r²SCAN gives sigma-5 (210)[001] symmetric tilt grain boundary in fcc Ir with S impurity (solute coverage of one atom per 0.83 nm²) (remark: this method missed its lab check) a lowest segregation energy, referenced to a substitutional site in bulk Ir (negative values favour segregation) of -2.00 eV. RPBE gives S at the coincidence interface of Ir(111) with Ti(0001) (one solute atom per 1.02 nm², matched at 16:13 surface cells, rotated by 13.9°, Ti strained by 2.7% and 2.7%) (remark: not checked against measurements; an idealized interface, with no sites tried inside the Ti; the interface's composition is only metastable; a lower structure may exist; a lower, rearranged form isn't counted) a lowest segregation energy, referenced to a substitutional site in bulk Ir (negative values favour segregation) of -1.40 eV. r²SCAN predicts that Th at the coincidence interface of Ir(111) with Ti-terminated TiN(111) (one solute atom per 1.02 nm², matched at 16:13 surface cells, rotated by 13.9°, TiN strained by 0.8% and 0.8%) (remark: not checked against measurements; an idealized interface, with no sites tried inside the TiN) has a lowest segregation energy, referenced to a substitutional site in bulk Ir (negative values favour segregation) of -0.70 eV. r²SCAN gives interfacial Th in the Ir(111)/bcc-Ta(110) coincidence-lattice supercell (substituting on the most open Ir site, one solute atom per 0.77 nm², matched at 6:5 surface cells, rotated by 19.5°, Ta strained by 0.8% and -1.3%) (remark: not checked against measurements; an idealized interface, with no sites tried inside the Ta) a solute binding energy relative to a substitutional site in bulk Ir, negative if bound of 0.54 eV. r²SCAN gives Ru at the coincidence interface of Ir(111) with O-terminated α-quartz SiO2(0001) (substituting for Ir 0.7 Å from the interface plane, one solute atom per 0.83 nm², matched at 13:4 surface cells, rotated by 13.9°, SiO2 strained by -0.4% and -0.4%) (remark: not checked against measurements; an idealized interface, with no sites tried inside the SiO2; the partner has distorted) a solute binding energy relative to a substitutional site in bulk Ir, negative if bound of -0.39 eV. r²SCAN gives O at the Ir(111)/α-Al<sub>2</sub>O<sub>3</sub>(0001) coincidence interface with Al-terminated α-Al<sub>2</sub>O<sub>3</sub> (solute on the most open Ir site, one per 0.77 nm², 3:1 cell match, 30° rotation, Al<sub>2</sub>O<sub>3</sub> strain -1.1% and -1.1%) (remark: not checked against measurements; an idealized interface, with no sites tried inside the Al2O3; the cell's two interfaces act on each other across the thin layer; the solute relaxes over 1 Å off that site) a solute binding energy relative to a substitutional site in bulk Ir, negative if bound of -1.68 eV. PBEsol predicts that Cu at the Ir(111)/TaN(0001) coincidence interface with Ta-terminated WC-type TaN (A = 1.02 nm² per solute, coincidence lattice of 16:13 surface meshes, azimuthal rotation 13.9°, TaN strained by 2.7% and 2.7%) (remark: not checked against measurements; an idealized interface, with no sites tried inside the TaN) has a lowest segregation energy, referenced to a substitutional site in bulk Ir (negative values favour segregation) of -0.26 eV. r²SCAN gives F at the coincidence-lattice interface between Ir(111) and Si-terminated 3C-SiC(111) (solute in place of Ir, 0.2 Å away from the interface plane, areal density one solute per 0.77 nm², 4:3 cell matching, rotation angle 30°, SiC in-plane strains of 1.9% and 1.9%) (remark: not checked against measurements; an idealized interface, with no sites tried inside the SiC) a solute binding energy relative to a substitutional site in bulk Ir, negative if bound of -2.62 eV. PBEsol predicts that oxygen at the coincidence-lattice interface of iridium (111) with the (0001) face of β-phase Si<sub>3</sub>N<sub>4</sub> (A = 1.60 nm² per solute, coincidence lattice of 25:3 surface meshes, azimuthal rotation 30°, Si<sub>3</sub>N<sub>4</sub> strained by 3.2% and 3.2%) (remark: not checked against measurements; an idealized interface, with no sites tried inside the Si3N4) has a lowest segregation energy, referenced to a substitutional site in bulk Ir (negative values favour segregation) of -3.84 eV. r2SCAN+rVV10 gives F impurity at the coincidence-matched Ir(111)/bilayer-graphene heterointerface (most stable interstitial site, one solute atom per 0.83 nm², matched at 13:16 surface cells, rotated by 13.9°, graphene strained by -0.5% and -0.5%) (remark: not checked against measurements; an idealized interface, with no sites tried inside the graphene) a solute binding energy relative to a substitutional site in bulk Ir, negative if bound of -3.65 eV.